First-principles data

compound & symmetry & measured & functional & formation energy per atom [eV atom⁻¹] \\
\hline
IrAl$_{5}$As$_{4}$Te$_{2}$ & P4$_{2}$/mmc & - & r2SCAN meta-GGA & -0.42 \\
Cu$_{3}$Sn$_{2}$Sb & P6$_{3}$/mmc & - & r2SCAN meta-GGA & 0.02 \\
stannite Cu$_{2}$HgSiTe$_{4}$ & I$\bar{4}$2m & - & r2SCAN meta-GGA & -0.15 \\
ZrTi$_{2}$O$_{6}$ & P1 & - & r2SCAN+rVV10 & -3.49 \\
ScFePt$_{2}$ & P4/mmm & - & r2SCAN meta-GGA & -0.85 \\
RaTaNbSe4 & Pbcm & - & HSE06 hybrid DFT & -1.31 \\
Ba$_{3}$TaNb$_{5}$Si$_{4}$O$_{26}$ & Cm & - & r2SCAN meta-GGA & -3.13 \\
PtAlGe & F-43m & - & r2SCAN meta-GGA & -0.69 \\
LiFe$_{2}$Ru$_{6}$Al$_{3}$ & Immm & - & r2SCAN meta-GGA & -0.29 \\
Y3Pt3InSb2 & Imm2 & - & r2SCAN meta-GGA & -1.22 \\
PuV$_{4}$O$_{12}$ & Pbcn & - & r2SCAN meta-GGA & -2.66 \\
BaBC7 & Amm2 & - & r2SCAN meta-GGA & -0.17 \\
Cu$_{5}$Si$_{3}$ & P6$_{3}$/mcm & - & r2SCAN meta-GGA & 0.19 \\
Hf$_{3}$Se$_{4}$ & P6$_{3}$/m & - & r2SCAN meta-GGA & -1.38 \\
BiB$_{2}$S$_{4}$ & P4/nnc & - & r2SCAN meta-GGA & -0.47 \\
Ba$_{3}$PdO$_{4}$ & Cmcm & - & r2SCAN+rVV10 & -2.31 \\
defect chalcopyrite CdGa$_{2}$Te$_{4}$ & - & - & r2SCAN+rVV10 & -0.44 \\
MgZnTe$_{2}$ & P3m1 & - & r2SCAN+rVV10 & -0.68 \\
LiLa$_{2}$Mg$_{3}$ & R$\bar{3}$m & - & r2SCAN meta-GGA & -0.09 \\
wurtzite LiF & - & LiF (Fm-3m): formation enthalpy -616 kJ/mol (298 K) & r2SCANh & -3.17 \\
KAgTa$_{2}$Si$_{4}$O$_{14}$ & Cmm2 & - & r2SCAN meta-GGA & -2.82 \\
In$_{4}$GaPb$_{5}$ & P4/mmm & - & DFT (PBEsol) & 0.02 \\
FeGaAl2O6 & R3 & - & r2SCAN+U & -2.64 \\
Ti$_{2}$InC & P6$_{3}$/mmc & - & r2SCAN meta-GGA & -0.80 \\
Be$_{2}$SiC$_{2}$ & P$\bar{4}$m2 & - & r2SCAN meta-GGA & -0.05 \\
Rb$_{9}$In$_{4}$As$_{7}$ & Cmce & - & r2SCAN+rVV10 & -0.56 \\
InSbTe$_{3}$ & Pnma & - & HSE06+D3 & -0.21 \\
BaPd$_{3}$Sb$_{4}$ & Cmcm & - & r2SCAN meta-GGA & -0.56 \\
RbNbO3 & R3m & - & r2SCAN meta-GGA & -2.71 \\
B$_{5}$CN$_{4}$ & I$\bar{4}$m2 & - & r2SCAN meta-GGA & -0.95 \\
ZrNbBeB$_{3}$ & P3m1 & - & r2SCAN meta-GGA & -0.83 \\
Ag$_{3}$CdIn$_{4}$ & Amm2 & - & r2SCAN+rVV10 & 0.03 \\